GGA-PBEsol gives Hf₂NSc₆ (Fm3̄m) a bulk modulus B0 of 70 GPa.
r²SCAN predicts that AgGa₃Lu₂ (P3m1) has a bulk modulus B0 of 85 GPa.
r²SCAN predicts that Li₂Mg₅S₆ (P4₂/nmc) has a bulk modulus B0 of 55 GPa.
r²SCAN predicts that PbGe15O32 (Cmmm) has a bulk modulus B0 of 241 GPa.
r²SCAN gives Al₃Os₄Ta (P4/mmm) a bulk modulus B0 of 271 GPa.
r²SCAN predicts that PtSn3O8 (P2/m) has a bulk modulus B0 of 217 GPa.
r²SCAN predicts that C₂HfTa (R3̄m) has a bulk modulus B0 of 294 GPa.
r²SCAN predicts that Co₃PSi₅ (P3̄m1) has a bulk modulus B0 of 191 GPa.
r²SCAN gives ErIr₆Ta (P4/mmm) a bulk modulus B0 of 279 GPa.
r²SCAN predicts that AlN₅Na₂OSi₃ (P3₁) has a bulk modulus B0 of 179 GPa.
r²SCAN predicts that AuInNb₉ (I4mm) has a bulk modulus B0 of 168 GPa.
In the lab, O2Ti (rutile, P42/mnm) shows a bulk modulus of 215.5 GPa (adiabatic, ultrasonic). r²SCAN gives O₂Ti (I4/mmm) a bulk modulus B0 of 198 GPa.